{"compound": "ordered In0.25Al0.625Ga0.125Te0.25Se0.25S0.5", "space_group": "Cm, monoclinic", "method": "B3LYP", "remark": "doubtful: it includes the strain energy of another functional's geometry", "ΔH_mix relative to In2Al5GaTe4S4 (Cm) and In2Al5GaSe4S4 (Cm) [meV/atom]": -1.499}
{"compound": "ordered In0.25Al0.625Ga0.125Te0.125Se0.375S0.5", "space_group": "Cm, monoclinic", "method": "TM", "remark": "doubtful: it includes the strain energy of another functional's geometry", "ΔH_mix relative to In2Al5GaTe4S4 (Cm) and In2Al5GaSe4S4 (Cm) [meV/atom]": -0.549}